First-principles data

We ran DFT (PBEsol) on Tc₃Ti (Fm3̄m, #225) and found that its ω_ln is 16.8 meV, its clean-limit London penetration depth is 60 nm, its coherence length ξ of the defect-free superconductor is 22 nm, its relative spread of the superconducting gap Δ_k across the Fermi surface is 55 % and its twice the first moment of the Eliashberg function α²F(ω) is 341 meV².

We ran DFT (PBEsol) on LiLu2In (Fm-3m) and found that its ω_ln is 12.0 meV and its twice the first moment of the Eliashberg function α²F(ω) is 59 meV².

When LiRh₂Sn (Fm3̄m, #225) is calculated with DFT (PBEsol), the ω_ln is 16.1 meV and the twice the first moment of the Eliashberg function α²F(ω) is 48 meV².

We ran DFT (PBEsol) on β1-NiZn and found that its ω_ln is 17.0 meV and its twice the first moment of the Eliashberg function α²F(ω) is 48 meV².

When MgPbY (I4/mmm, #139) is calculated with DFT (PBEsol), the ω_ln is 13.1 meV and the twice the first moment of the Eliashberg function α²F(ω) is 51 meV².

When B₄GaTa₃ (P6̄m2, #187) is calculated with DFT (PBEsol), the ω_ln is 26.8 meV, the clean-limit London penetration depth is 39 nm, the coherence length ξ of the defect-free superconductor is 1565 nm and the twice the first moment of the Eliashberg function α²F(ω) is 822 meV².

When H₃Li₂Rh (Immm, #71) is calculated with DFT (PBEsol), the ω_ln is 58.8 meV, the clean-limit London penetration depth is 38 nm, the coherence length ξ of the defect-free superconductor is 6927 nm and the twice the first moment of the Eliashberg function α²F(ω) is 2678 meV².

When LiCd (Pm-3m) is calculated with DFT (PBEsol), the ω_ln is 10.6 meV, the clean-limit London penetration depth is 30 nm, the coherence length ξ of the defect-free superconductor is 2490 nm and the twice the first moment of the Eliashberg function α²F(ω) is 177 meV².

When AgLi₂Si (F4̄3m, #216) is calculated with DFT (PBEsol), the ω_ln is 20.7 meV and the twice the first moment of the Eliashberg function α²F(ω) is 276 meV².

We ran DFT (PBEsol) on In₇K₂ (P3̄m1, #164) and found that its ω_ln is 6.0 meV, its clean-limit London penetration depth is 56 nm, its coherence length ξ of the defect-free superconductor is 207 nm, its relative spread of the superconducting gap Δ_k across the Fermi surface is 28 % and its twice the first moment of the Eliashberg function α²F(ω) is 53 meV².

We ran DFT (PBEsol) on Nb₂O₆Rb₃ (I4/mmm, #139) and found that its ω_ln is 26.9 meV and its twice the first moment of the Eliashberg function α²F(ω) is 462 meV².

We ran DFT (PBEsol) on B₂Ir₃La (P6/mmm, #191) and found that its ω_ln is 11.0 meV, its clean-limit London penetration depth is 60 nm, its coherence length ξ of the defect-free superconductor is 141 nm, its relative spread of the superconducting gap Δ_k across the Fermi surface is 105 % and its twice the first moment of the Eliashberg function α²F(ω) is 345 meV².

When Cu₂NaS₂ (P3̄m1, #164) is calculated with DFT (PBEsol), the ω_ln is 13.8 meV and the twice the first moment of the Eliashberg function α²F(ω) is 112 meV².

When LaY (R3̄m, #166) is calculated with DFT (PBEsol), the ω_ln is 9.0 meV, the clean-limit London penetration depth is 63 nm, the coherence length ξ of the defect-free superconductor is 110 nm, the relative spread of the superconducting gap Δ_k across the Fermi surface is 43 % and the twice the first moment of the Eliashberg function α²F(ω) is 72 meV².

We ran DFT (PBEsol) on PdAu2 (Immm) and found that its ω_ln is 12.5 meV and its twice the first moment of the Eliashberg function α²F(ω) is 17 meV².

When Rh₃Sn (Pm3̄m, #221) is calculated with DFT (PBEsol), the ω_ln is 15.4 meV, the clean-limit London penetration depth is 50 nm, the coherence length ξ of the defect-free superconductor is 172 nm, the relative spread of the superconducting gap Δ_k across the Fermi surface is 64 % and the twice the first moment of the Eliashberg function α²F(ω) is 163 meV².